First-principles data

α-Al2O3 [R-3c], Ge on Al's site next to Zr on Al's site, charge 0, atom: Ge with 3 O at 1.87 Å, part of the defect
functional: HSE06 ΔSCF on r2SCAN geometries
remark: such values missed their lab check
Ge 2p core-level shift with respect to Ge_Al in the +1 charge state: -2.25 eV

diamond cubic Si [Fd-3m, cubic], antimony–sulfur defect pair (SbSi–SSi), charge 0, spin 1/2, about C3v symmetry, nucleus: Sb with 3 Si at 2.54 Å, part of the defect, 3.87 Å from the atom with the most spin
functional: HSE06
remark: the cell is far too small for this state
¹²¹Sb NQCC: 244 MHz
ηQ: 0.00
spin-up minus spin-down electron count in the atom's Voronoi cell: 0.007 electrons
site-projected net spin of s character (PAW sphere): 0.006 electrons
local p-channel spin population (PAW-sphere projection): -0.001 electrons
d contribution to the site's PAW-sphere spin magnetisation: 0.001 electrons

chlorine-passivated monoclinic HfO₂(-111), 2.3 terminal + 6.9 bridging Cl per nm², F atom (bonded to 2 Hf of the surface) of reacted HF (split into F (on Hf) and H (on Cl)), at a coverage of 0.76/nm²
functional: r2SCAN ΔSCF on r2SCAN+rVV10 geometries
remark: its lab check passed, but had no case like this; other products may be lower
EB(F 1s) (adsorbate-free surface E_vac = 0, calibrated to one experimental line): 691.24 eV

a-InGaZnO (In:Ga:Zn = 1:4:1), O atom (bonded to 1 In, 1 Ga and 1 Zn; 1.77 Å from the defect) at interstitial H (charge -1; as a hydroxyl; nearest metals Ga at 2.3 Å, Zn at 2.6 Å, Ga at 2.6 Å, In at 2.8 Å and Zn at 2.9 Å)
functional: r²SCAN
remark: not checked against measurements; a learned potential made the glass; metals trap two of the electrons, and in HSE06 such forms are almost never as stable as charge +1; includes a lasting rearrangement of the glass; without the cell's charged background, about 0.2 eV higher per unit of positive charge; with the core hole its sign may differ
ΔEB(O 1s, initial state) with respect to the pristine-film O average: 0.10 eV
O 1s binding energy shift without final-state effects, relative to the same atom in the absence of the defect: 0.33 eV

AlN(0001), with OH on three in four of the top Al atoms and H2O on the rest, after adsorbing 4.0 HF per nm², removal of one surface atom as AlF3(g), 1.00 nm² cell
functional: r2SCAN+rVV10
remark: not checked against measurements; a rebuilt layer, which a real surface needn't reach; an upper bound; the polar slab has an unscreened field; the starting surface has a lower form
energy required for removal at the least strongly held site found, any ligands being taken from the surface: 6.42 eV

a Si dangling bond (backed by two Ge and one O) near the interface of HfO2/SiO2 on Si0.75Ge0.25(001) strained to Si, 0.4 Å into the Si0.75Ge0.25 from interface 4, the lower (001) face of Si0.75Ge0.25 against SiO2, total charge 0, reaction: Si-H + H2S → Si-SH + H2
functional: HSE06
remark: one path at one site in one model; the products have a lower arrangement; not checked against measurements
ΔE_rxn: 0.48 eV

gas-phase dissociation AlMe2(NC4H8)⁻ → AlMe(NC4H8)⁻ + CH3, ligand: pyrrolidino
functional: ωB97M-V//ωB97X-D3(BJ)
remark: not checked against measurements; the ion is at best metastable
dissociation energy (T = 0 K): 2.30 eV

non-crystalline MgAl₂O₄, one N2 molecule, at one cell's bottleneck, in a ring of 3 Al, 3 Mg and 6 O atoms, centred 1.55 Å from the nearest atom of the undisturbed glass, closest contact N to Mg 2.11 Å
functional: r2SCAN+rVV10
remark: not checked against measurements; a learned potential made the glass; bonds of the glass change; a lower path may be missing
permeation energy barrier ΔE_perm (top of the easiest pathway through the glass, with the free gas as zero): 3.74 eV
diffusion barrier (highest point on the lowest-barrier path through the glass, relative to the lowest-energy site): 2.83 eV
zero-point energy correction to the permeation barrier: 0.06 eV

antipolar orthorhombic (Pbca) ZrO2 with Al on 6.25% of the cation sites and compensating vacancies on 1.56% of the O sites, with the dopants filling adjacent cation planes in turn, normal to the polar phase's b axis, stress-free, Zr30Al2O63 cell
functional: r2SCAN+rVV10
effective coordination number (ECN) of Al: 5.1
average length of bonds to Al: 1.932 Å
effective coordination number (ECN) of Zr: 6.7
average length of bonds to Zr: 2.143 Å
effective coordination number (ECN) of O: 3.3
average length of bonds to O: 2.125 Å

a single Ni adatom on Al(100)
functional: r2SCAN+rVV10
remark: this method missed its lab check on metal adatoms; the adatom is metastable, as it's lower once it enters or rearranges the surface
adsorption energy referenced to the isolated gas-phase atom (negative if bound): -5.285 eV

the reaction SiH3F* → SiH3* + F* on Si-terminated ZrSi2(021) (axes c < a < b)
functional: r2SCAN+rVV10//rev-vdW-DF2
remark: the same calculation in rev-vdW-DF2 missed its lab check; DFT didn't follow the whole path
transition-state energy relative to the adsorbed reactant: 0.48 eV
saddle-point energy with respect to the gaseous reactant: -0.02 eV

CH₃OH* → CH₃* + OH* step on acac-precovered Rh(111) (1.3 acac nm⁻²), 1.57 nm² cell, acac: acetylacetonate
functional: RPBE//rev-vdW-DF2
remark: not checked against measurements
surface reaction energy ΔE, each adsorbate in its own cell: 0.25 eV